First-principles data

BaIrZnIn [R3m, rhombohedral]; PET-OMAD-S (machine-learned potential); elastic stiffness constant C44: 13.42 GPa; νH: 0.367; vL (polycrystal): 3.015 km/s; transverse elastic wave velocity in the polycrystal: 1.384 km/s; elastic-constant Debye temperature TD: 158.3 K